DFT results

rev-vdW-DF2 predicts that CH2CHI_ads on iridium (111) (remark: some starts fell apart, so it may be short-lived) has a shortest adsorbate-to-substrate C–Ir bond distance of 2.07 Å, a shortest adsorbate-to-substrate I–Ir bond distance of 2.66 Å, a longest carbon-hydrogen bond length in the adsorbate of 1.10 Å, a C-C bond length of the adsorbed species of 1.42 Å and an intra-adsorbate C–I bond length of 2.20 Å.